Simulation summary

1. MoBa2O5 [#33]: r2SCAN hydrostatic charge constant (dh) 30.4 pC/N, lowest eigenvalue of the piezoelectric strain tensor d_3jk (field along polar axis 3) -15.7 pC/N, maximum shear piezoelectric coefficient 34.0 pC/N, highest piezoelectric coupling k² for thickness-shear vibration 9.8 %